Computed values

We ran HISS on RbKBr<sub>2</sub>F<sub>2</sub> [Cmcm, no. 63] (biaxial ε<sub>∥</sub> = +1.5%, (100) plane) and found that its theoretical direct gap E<sub>g</sub>,dir is 4.100 eV.
When CaCdZn<sub>2</sub>Se<sub>4</sub> [Pmm2, no. 25] is calculated with DFT-LDA, the theoretical direct gap E<sub>g</sub>,dir is 1.033 eV.